gaseous aminotrimethylsilane (SiMe3(NH2)), Si atom (bonded to N and 3 C), isolated molecule by all-electron r2SCAN ΔSCF on r2SCAN+rVV10 geometries -> Si 2p3/2 CLS relative to Si coordinated to 4 H in an isolated SiH$_4$ molecule -1.17 eV